Computed values

formula  symmetry  case  functional  result
HZO (HfZrO4)  P-1  point defect Na_Zr, atomically ordered alloy  DD-RSH-CAM  nearest-neighbour Na–O distance, charge state -3 2.19 Å; Na dopant offset from the lattice site at q = -3 0.07 Å
rhombohedral lanthanum aluminate  R-3c  point defect Na_i  r²SCAN  nearest-neighbour Na–O distance, charge state +1 2.03 Å
quartz (silica)  P3_221  point defect Na_Si  HSE  nearest-neighbour Na–O distance, charge state -3 2.10 Å; Na dopant offset from the lattice site at q = -3 0.30 Å
m-hafnium oxide  -  point defect Na_i  HSE  nearest-neighbour Na–O distance, charge state +1 2.03 Å; nearest-neighbour Na–O distance, charge state 0 2.04 Å